First-principles data

| Crystal | Symmetry | Case | Method | Remark | Result |
|---|---|---|---|---|---|
| strontium tin oxide Sr3Sn2O7 | Cmcm, no. 63 | - | MACE-MPA-0 (machine-learned potential) | - | heat of formation -2.47 eV/atom |
| As4 Be1 Ge2 Zn1 | I-42m, no. 121 | Sn(As) defect, 1 of 16 replaced | DFT (r2SCAN) | doubtful | substitution energy 1.37 eV |
| W-Co-Pt compound WCo5Pt6 | Cmmm, no. 65 | (010) surface, 5.7 Å slab | DFT (PBEsol) | - | D(E) averaged from about 0.2 eV below to about 0.2 eV above E_F 1.379 states/eV per atom; degree of spin polarisation around E_F -62.53 %; largest single-site spin moment (m_max) 1.923 Bohr magnetons |
| Ba-Cu-Zn compound Ba4CuZn | P4/mmm, no. 123 | - | PET-OMat-S (machine-learned potential) | - | single-crystal elastic constant C44 7.00 GPa; Voigt-Reuss-Hill Poisson ratio ν_VRH 0.245; longitudinal acoustic velocity (polycrystalline average) 2.417 km/s; transverse sound velocity v_t of the polycrystalline aggregate 1.404 km/s; elastic Debye temperature θ_D 133.5 K |
| Ti-Ni-Al compound Ti2Ni2Al | P4/mbm, no. 127 | Ag(Ni) defect, 1 of 12 replaced | DFT (r2SCAN) | - | D(E) averaged from about 0.4 eV below to about 0.4 eV above E_F 0.640 states/eV per atom |
| O3 Si1 V1(001) slab | C2/c, no. 15 | 7.4 Å slab | PBEsol+DMFT | not the ground state | largest lasting magnetic moment of any d shell in the paramagnetic regime 2.949 Bohr magnetons; largest instantaneous d-electron local moment 3.021 Bohr magnetons |
| ScCo4Sb2 | P42/mnm | - | DFT (r2SCAN) | - | lattice parameter a 7.306 angstrom; c-axis lattice parameter 4.106 angstrom; crystal density 7.943 g cm⁻³; average distance from each atom to its closest neighbor 2.514 angstrom; minimum interatomic distance 2.383 angstrom |
| L10 TaIr(110) slab | - | 10.1 Å slab | DFT (PBEsol) | - | work function 4.72 eV |
| Mg4AlGa3S10 | Cm | - | r²SCAN+D3(BJ) | - | reciprocal of the direction-averaged inverse hole effective mass 0.851 m_0; mixing energy relative to Mg2Ga2S5 and Mg2Al2S5 in the P-3m1 structure 0.179 meV/atom |
| La-Ni-Cu compound LaNiCu11 | P-1, no. 2 | H(i)× defect, 26-atom simulation cell, with respect to the elemental phases | hybrid DFT (HSE06) | doubtful: it includes the strain energy of another functional's geometry | ΔE_f 0.11 eV |
| La-Ni-Au compound La2Ni2Au | Cmmm, no. 65 | (100) surface, 7.8 Å slab | hybrid DFT (HSE06) | - | work function 3.13 eV |
| HgSe | Pnma | - | r²SCAN+D3(BJ) | - | lattice parameter a 8.409 angstrom; length of lattice vector b 4.162 angstrom; c-axis lattice parameter 6.320 angstrom |
| Cr-Fe compound Cr5Fe3 | Cmmm, no. 65 | (010) surface, 7.9 Å slab | EV93 | doubtful: the cells may be in different spin or electronic states, so their differences needn't come from the stated change | work function 4.32 eV |
| ordered Hf0.5Ti0.5Ag | Cmm2, no. 35 | - | DFT (r2SCAN) | - | elastic Debye temperature θ_D 293.0 K |
| W3Mo5 | P4mm | Pb substituting for Mo (site 2 of 4), 1 in 20 | r²SCAN+rVV10 | - | D(E) averaged from about 0.4 eV below to about 0.4 eV above E_F 0.498 states/eV per atom |
| Zr-Pd-Au compound ZrPd2Au | I4/mmm, no. 139 | (100) surface, 4.0 Å slab | hybrid DFT (HSE06) | - | work function 4.51 eV |
| lutetium telluride Lu2Te3 | Fddd, no. 70 | - | MACE-MPA-0 (machine-learned potential) | - | mean atomic volume 33.8 Å3/atom |
| lanthanum palladium indium silicide La2Pd3InSi4 | P-4m2, no. 115 | Ag(Pd) defect (5-fold site), 1 of 12 replaced | r²SCAN+SOC | - | D(E) averaged from about 0.4 eV below to about 0.4 eV above E_F 0.316 states/eV per atom |
| titanium selenide TiSe2 | - | (001) surface slab, roughly 8 Å in thickness, outermost Se sites occupied by S | hybrid DFT (HSE06) | - | theoretical lowest direct band-gap energy E_dir 0.576 eV |
| ScRh2Sn | P4/mmm | - | DFT (r2SCAN) | - | theoretical energy band gap 0.00 eV |
| InAl3P3As | C2 | neutral In vacancy, 48-atom cell, from the pure elements | hybrid DFT (HSE06) | doubtful: it includes the strain energy of another functional's geometry | ΔE_f 3.85 eV |
| 2H-MoTe2 | - | Se(Te) defect, 6.25% Se doping | r²SCAN+rVV10 | - | lattice parameter a 3.526 angstrom; c-axis lattice parameter 14.15 angstrom; average of the 3 shortest interatomic distances from the doping site 2.548 angstrom; per-atom volume change ΔV/V_0 -1.101 % |
| LaYP2 | R-3m | neutral Y vacancy, 28-atom cell | r²SCAN+D3(BJ) | - | D(E) averaged from about 0.4 eV below to about 0.4 eV above E_F 0.439 states/eV per atom |
| Cs1 H1 Na1 P1 | P3m1, no. 156 | - | r²SCAN+D3(BJ) | - | heat of formation -0.46 eV/atom |